Q: What does DFT (r2SCAN) give for CrO2H2 (P1, triclinic)?
A: The magnetic moment is 0.00 μ_B/atom.

Q: What does DFT (r2SCAN) give for Ir4Rh5B (P-6m2, hexagonal)?
A: The magnetic moment is 0.00 μ_B/atom.

Q: What does DFT (r2SCAN) give for CaBeCO3F2 (Pma2, orthorhombic)?
A: The magnetic moment is 0.00 μ_B/atom.

Task: estimate the r²SCAN+D4 result for P4O6F6 (R3, rhombohedral).
Answer: magnetic moment 0.00 μ_B/atom

Q: What does r²SCAN+U give for ReMnSr2O6 (R-3, rhombohedral)?
A: The magnetic moment is 0.40 μ_B/atom.
Measurements on ReMnSr2O6 (double perovskite, P21/c) find a saturation moment per atom of 0.28 μB (4.2 K, at 5 T).

Task: estimate the r²SCAN+rVV10 result for YLu3O6 (P21/m, monoclinic).
Answer: magnetic moment 0.00 μ_B/atom

Task: estimate the DFT (r2SCAN) result for BeKH3 (Pnma, orthorhombic).
Answer: magnetic moment 0.00 μ_B/atom

Q: What does r²SCAN+U give for IrCrLaO6 (P312, trigonal)?
A: The magnetic moment is 0.00 μ_B/atom.